Simulation summary

1. reaction O3* → O2* + O* on Ir(111) precovered with 1.9 hfac per nm², 1.61 nm² cell, hfac: hexafluoroacetylacetonate: optB88-vdW//rev-vdW-DF2 (remark: the same calculation in rev-vdW-DF2 missed its lab check on clean surfaces' barriers; the layer rearranges into a higher form than its reference, and a lower one may exist; an adsorbed state may be short-lived; it may split as it lands; no saddle, as the path falls straight to the products; the top lies below the separated reactants or products) E_max(proposed path) − E(adsorbed reactant) -0.06 eV
2. reaction of adsorbed Hf(NH2)Cl4 to give adsorbed Hf(HCl)(NH)Cl3 on a slab of HfN(100) terminated by Hf/N: rev-vdW-DF2 (remark: this method missed its lab check; no saddle was found on the path) E_max(proposed path) − E(adsorbed reactant) 1.83 eV